Q: What does DFT (r2SCAN) give for Ru5Si3 (space group Pbam)?
A: The density of states within about 0.4 eV of the Fermi level is 0.732 states/eV per atom.

Q: What does r2SCAN+rVV10 give for Mn5Si3-type Si₃Ti₅?
A: The density of states within about 0.4 eV of the Fermi level is 0.638 states/eV per atom.

Q: What does vdW-DF-cx give for a neutral Y-on-Zn antisite defect in IrYZn (space group Cmcm, #63) (supercell of 36 atoms)?
A: The density of states within about 0.4 eV of the Fermi level is 0.483 states/eV per atom.

Task: estimate the mBEEF result for a neutral Y interstitial in Y8InSn5 (space group I-4) (28-atom cell) (remark: doubtful: the average over energy may be far from the value at the Fermi level itself, and can even change the other way).
Answer: density of states within about 0.4 eV of the Fermi level 0.543 states/eV per atom

Q: What does r2SCAN+rVV10+SOC give for Hf substituting for Sr in SrZn4Ge3 (space group P4/mmm) (12.5% Hf)?
A: The density of states within about 0.4 eV of the Fermi level is 0.201 states/eV per atom.

Q: What does DFT (r2SCAN) give for a substitutional Sn impurity at the Ge site (next to 4 Ge and 4 Hf) in AgGe₂Hf (space group P4/nmm, #129) (1-in-16 replacement)?
A: The density of states within about 0.4 eV of the Fermi level is 0.372 states/eV per atom.

Q: What does vdW-DF2 give for Mg3ZnGa4 (space group P-1)?
A: The density of states within about 0.4 eV of the Fermi level is 0.358 states/eV per atom.

Q: What does r2SCAN-L give for a substitutional Cd impurity at the Al site (site 1 of 3) in Al₆Fe (space group Cmcm, #63) (1-in-24 replacement)?
A: The density of states within about 0.4 eV of the Fermi level is 0.327 states/eV per atom.

Q: What does HSE03 give for a substitutional S impurity at the Cl site in Cl₆Fr₂Ta (space group Fm3̄m, #225) (1-in-24 replacement) (remark: doubtful: the cells may be in different spin or electronic states, so their differences needn't come from the stated change)?
A: The density of states within about 0.4 eV of the Fermi level is 0.549 states/eV per atom.

Q: What does DFT (r2SCAN) give for As₈GeHg₄SiSn₂ (space group Amm2, #38)?
A: The density of states within about 0.4 eV of the Fermi level is 0.152 states/eV per atom and the energy of mixing from Hg2SnSiAs4 and Hg2SnGeAs4 in the I-42m structure is 1.031 meV/atom.

Q: What does WC give for a neutral vacant In site in Cu₂In₃Y₃ (space group P31m, #157) (supercell of 24 atoms)?
A: The density of states within about 0.4 eV of the Fermi level is 0.707 states/eV per atom.

Task: estimate the r2SCAN-L result for a substitutional Sb impurity at the Sn site (4-fold site) in AgPt₂Sn₄ (space group R3̄m, #166) (1-in-16 replacement).
Answer: density of states within about 0.4 eV of the Fermi level 0.368 states/eV per atom

Q: What does DFT (r2SCAN) give for MgY₂Zn₄ (space group C2/m, #12)?
A: The density of states within about 0.4 eV of the Fermi level is 0.523 states/eV per atom, the shear modulus (Hill average) is 39.48 GPa, the Young's modulus (Hill average) is 99.36 GPa, the Poisson's ratio (Hill average) is 0.258, the longitudinal speed of sound in a polycrystal is 4.683 km/s and the transverse speed of sound in a polycrystal is 2.673 km/s.

Q: What does DFT (r2SCAN) give for a substitutional Y impurity at the Hf site (site 3 of 3) in C₆Hf₅Ti (space group P4/mmm, #123) (1-in-20 replacement)?
A: The density of states within about 0.4 eV of the Fermi level is 0.141 states/eV per atom.

Task: estimate the DFT-PBEsol result for a neutral Sn-on-Pd antisite (site 2 of 2) in Pd3Sn (space group I4/mmm) (32-atom cell).
Answer: density of states within about 0.4 eV of the Fermi level 0.427 states/eV per atom

Task: estimate the BLYP result for neutral interstitial He in Cu₃Ni (space group C2/m, #12) (supercell of 32 atoms).
Answer: density of states within about 0.4 eV of the Fermi level 0.430 states/eV per atom